Computed values

r2SCAN predicts that HfW2Ti5C8 [C2/m] (+1.12% shear strain between [010] and [001]) has a density of states N(E) averaged over approximately EF ± 0.4 eV of 0.247 states/eV per atom, a strain energy of 0.904 meV atom⁻¹ and a σ_shear of 2.460 GPa.
PBE gives HfNbO6Pb2 [P4/mmm, #123] a density of states N(E) averaged over approximately EF ± 0.2 eV of 0.383 states/eV per atom.
LDA gives PtReSe2Te2 [Pm] a density of states N(E) averaged over approximately EF ± 0.2 eV of 0.542 states/eV per atom.
PBE gives Al2LuO6Sc [I-42m, #121] a theoretical minimum vertical band gap of 3.085 eV.
optB86b-vdW gives N5Nb4Ta [C2/m, #12] a density of states N(E) averaged over approximately EF ± 0.2 eV of 0.403 states/eV per atom.
PBEsol gives Ru2S2SeSn [Pc, #7] (+3% uniaxial deformation along [010]) a maximum first-shell bond length around sulfur of 2.555 Å and an avg. transverse strain εT of -0.734 %.
HSE06 gives Ge2S3Sn [Immm, #71] a theoretical Eg of 0.00 eV.
PBE+SOC predicts that β-Ti has a theoretical Eg of 0.00 eV. In the lab, Ti (Im-3m) shows a band gap of 0 eV (β (bcc), metallic, no gap).
PBEsol predicts that Zr3Co3Ge2Si [P-6] has a D_calc of 7.777 g/cm^3, an average nearest-neighbor distance ⟨dNN⟩ of 2.516 Å, an a of 6.315 Å, a unit cell dimension c of 3.856 Å and an average Zr-site bond length (15 nearest neighbors) of 2.956 Å.
PBE+D3(BJ) gives B3GaN2P2 [Imm2, #44] a theoretical Eg of 1.25 eV.
PBE+D3(BJ) predicts that β-GaSe (-1% (0001) biaxial strain) has a strain energy of 1.794 meV atom⁻¹ and a mean in-plane stress σ∥ (positive = tensile) of -1.126 GPa.
HSE06@PBE predicts that Cs2Te [Fdd2, #43] has a theoretical minimum vertical band gap of 2.894 eV. In the lab, Cs2Te (Pnma) shows a band gap of 3.3 eV.